Compound & Space group & Case & Method & Remark & Result \\
\hline
Y$_{2}$PdAs$_{2}$ & No. 186 & (10$\bar{1}$0) slab, 7.4 Å thick film & HSE06 & - & WF 3.65 eV \\
Ag2ZnSiS2Se2 & P1 & - & HSE06 & - & a 5.427 Å; b-axis length 5.434 Å; c lattice constant 7.218 Å; density ρ 4.879 g/cm^3; mean nearest-neighbour (NN) spacing 2.309 Å; Zn–neighbour distance averaged over the 4 closest atoms 2.443 Å \\
Zn$_{3}$SeTe$_{2}$ & No. 9 & (0 1 0) slab, 6.3 Å thick film & GAM & doubtful: it includes the strain energy of another functional's geometry & specific surface energy 0.24 J m⁻² \\
Au$_{5}$InSn$_{6}$ & No. 164 & $\mathrm{Zn_{Sn}}$ (site 3 of 3), on 1 of 18 sublattice sites & r2SCAN & doubtful: it includes the strain energy of another functional's geometry & ΔE$_{sub}$ 0.04 eV \\
Pd$_{2}$AgSe$_{4}$ & No. 141 & $\mathrm{In_{Ag}}$, on 1 of 4 sublattice sites & MACE-MPA-0 (machine-learned potential) & - & ΔE$_{sub}$ -0.70 eV \\
Ca$_{3}$ZnAl$_{3}$Sn$_{2}$ & No. 189 & - & PET-OMat-S (machine-learned potential) & - & softest optical mode frequency at q = 0 (negative if unstable) 88.54 cm-1 \\
MgY$_{2}$S$_{3}$ & No. 164 & neutral $\mathrm{Y_{i}}$, 24-atom supercell, elemental reference states & PBEsol & - & E$_{f}$ 4.38 eV \\
ordered Hf$_{0.5}$Ti$_{0.5}$CuGe$_{2}$ & No. 99 & $\mathrm{Zr_{Ti}}$, on 1 of 4 sublattice sites & HISS & - & density of states within about 0.4 eV of the Fermi energy 0.316 states/eV per atom \\
FrAsSe$_{3}$ & No. 4 & - & PBEsol & - & electron band mass 0.67 m₀ \\
FeRh2Sn & I4/mmm & (100) surface, 8.2 Å film & LDA & - & density of states within about 0.2 eV of the Fermi energy 1.090 states/eV per atom; largest local magnetic moment (spin contribution) 3.097 Bohr magnetons \\
VS$_{2}$N$_{3}$Cl$_{2}$ & No. 2 & neutral $\mathrm{Vac_{N}}$ (next to 1 S and 1 V), 32-atom supercell, elemental reference states & SCAN+rVV10 & doubtful: it includes the strain energy of another functional's geometry & E$_{f}$ -0.14 eV \\
MgZrN$_{2}$ & No. 141 & - & LDA & doubtful: it includes the strain energy of another functional's geometry & E$_{form}$ -1.75 eV/atom \\
Ba2Hf3O8 & C2/m & (110) surface, 11.4 Å film & r2SCAN & - & valence band maximum below the vacuum level 5.13 eV \\
TiTaW$_{4}$ & No. 65 & vanadium atom occupying a titanium lattice site, on 1 of 6 sublattice sites & r2SCAN & - & a 4.483 Å; b-axis length 9.621 Å; c lattice constant 4.484 Å; average nearest-neighbor distance at the 8-coordinate dopant site 2.757 Å; volume change per atom -0.504 % \\
MoNiB$_{2}$ & No. 11 & (0 1 0) slab, 12.1 Å thick film & HSE06 & - & WF 5.01 eV \\
hcp Ti & - & (10$\bar{1}$1) slab, 15.4 Å thick film & r2SCAN & - & density of states within about 0.2 eV of the Fermi energy 1.336 states/eV per atom \\
Hf$_{3}$TaS$_{7}$Se & No. 156 & $\mathrm{Cl_{S}}$ (site 4 of 7), on 1 of 28 sublattice sites & r2SCAN+D3(BJ) & - & ΔE$_{sub}$ -0.70 eV \\
Ta$_{2}$Nb$_{2}$VN$_{5}$ & No. 187 & neutral vanadium-on-tantalum antisite defect, 40-atom supercell, elemental reference states & r2SCAN+D3(BJ)-ATM & - & E$_{f}$ 0.20 eV \\
NbPtGe & No. 62 & (0 1 0) slab, 9.8 Å thick film & MACE-MPA-0 (machine-learned potential) & - & specific surface energy 1.77 J m⁻² \\
Pt5Ni3Si8 & Pm & - & OFR2 & - & density of states within about 0.4 eV of the Fermi energy 0.268 states/eV per atom \\
Y3Ge5 & P-62c & Ca substituting for Y, 1 in 12 & r2SCAN & - & a 6.912 Å; c lattice constant 8.354 Å; average nearest-neighbor distance at the 10-coordinate dopant site 3.152 Å; volume change per atom 0.502 % \\
pseudowollastonite-type SrSiO$_{3}$ & - & $\mathrm{Ag_{Sr}}$ (site 2 of 2), on 1 of 6 sublattice sites & HSE06 & - & ΔE$_{sub}$ 8.39 eV \\
Ti4Sb4Te3Se & C2 & - & r2SCAN & - & density ρ 6.904 g/cm^3; mean nearest-neighbour (NN) spacing 2.764 Å; a 6.794 Å; b-axis length 12.93 Å; c lattice constant 6.797 Å; conventional unit cell angle β 113.3 deg \\
CsLiSnCl$_{6}$ & No. 149 & (11$\bar{2}$0) slab, 9.8 Å thick film & r2SCAN & - & specific surface energy 0.24 J m⁻² \\
ordered In$_{0.5}$Ga$_{0.5}$AlBSb$_{3}$ & No. 1 & - & PBEsol & - & computed band-gap energy 0.00 eV \\
Rh$_{2}$Pt & No. 139 & (1 0 0) slab, 8.1 Å thick film & MACE-MPA-0 (machine-learned potential) & - & specific surface energy 2.28 J m⁻² \\
TiRhPtAu & I-4m2 & (100) surface, 5.9 Å film & r2SCAN+SOC & - & density of states within about 0.2 eV of the Fermi energy 0.809 states/eV per atom \\
MgCuMn$_{3}$O$_{8}$ & No. 12 & $\mathrm{Sb_{Mn}}$ (site 1 of 2), on 1 of 6 sublattice sites & PBEsol & - & density of states within about 0.4 eV of the Fermi energy 0.273 states/eV per atom; spin polarisation near the Fermi level 29.08 %; net spin magnetisation per cell 13.27 Bohr magnetons; largest local magnetic moment (spin contribution) 3.298 Bohr magnetons \\
Sr$_{2}$ZnGeN & No. 11 & (0 1 0) slab, 9.4 Å thick film & r2SCAN & - & WF 3.23 eV \\
ordered Sn$_{0.75}$Ge$_{0.25}$O$_{2}$ & No. 71 & (0 1 0) slab, 9.9 Å thick film & r2SCAN & - & conduction band minimum below the vacuum level 6.60 eV \\
Y8C3NS4 & R-3m & P substituting for S (site 2 of 2), 1 in 8 & HISS & - & density of states within about 0.4 eV of the Fermi energy 0.085 states/eV per atom \\
Al6As5Sb & C222 & neutral As vacancy (site 2 of 3), 24-atom cell, from the pure elements & r2SCAN+D4 & - & E$_{f}$ 4.30 eV \\